First-principles data

At the r2SCAN+rVV10 level, Na₂ErYTe₄ [P2/m] shows a hole mass (along a) of 0.38 m_e, a hole mass (along b) of 0.38 m_e and a hole mass (normal to the ab plane) of 2.4 m_e.
At the r²SCAN level, LiCmTi2O6 [Pmc21] shows a hole mass (along b) of 3.0 m_e and a hole mass (along c) of 23 m_e.
At the r2SCAN+rVV10 level, Cs6ZnS4 [P63mc] shows a hole mass (in the ab plane) of 3.3 m_e and a hole mass (along c) of 2.6 m_e.
According to r²SCAN, BaZrGeO5 [C2/c] has a hole mass (along c) of 0.48 m_e, a hole mass (normal to the bc plane) of 25 m_e and a hole mass (along b) of 46 m_e.
At the r2SCAN+U level, NaPb₂VF₈ [P1̄] shows a hole mass (along b) of 19 m_e.
At the r2SCAN+rVV10 level, CeNdBr₅ [P2₁/m] shows a hole mass (at 3° from a) of 4.4 m_e, a hole mass (along b) of 5.4 m_e and a hole mass (at 3° from the normal to the ab plane) of 23 m_e.
According to r2SCAN+rVV10, CsTl2PbBr5 [Immm] has a hole mass (along a) of 0.26 m_e, a hole mass (along c) of 0.55 m_e and a hole mass (along b) of 1.7 m_e.
According to r²SCAN, K2Ag2SiS4 [Fddd] has a hole mass (along c) of 0.57 m_e, a hole mass (along b) of 2.2 m_e and a hole mass (along a) of 3.5 m_e.
At the r2SCAN+rVV10 level, MnAs₂Se₄ [C2/m] shows a hole mass (along b) of 0.68 m_e, a hole mass (at 9° from the normal to the bc plane) of 0.91 m_e and a hole mass (at 9° from c) of 8.4 m_e.
At the r2SCAN+rVV10 level, C₄H₇CdIN₂OS₂ [P2₁/c] shows a hole mass (along a) of 0.39 m_e.
At the r²SCAN level, Rb₃Ba₂NpO₆ [C2/m] shows a hole mass (at 9° from [10−1]) of 17 m_e and a hole mass (at 11° from [101]) of 22 m_e.
According to r2SCAN+rVV10, HgNp(SO4)2 [P-3m1] has a hole mass (in the ab plane) of 4.1 m_e and a hole mass (along c) of 5.6 m_e.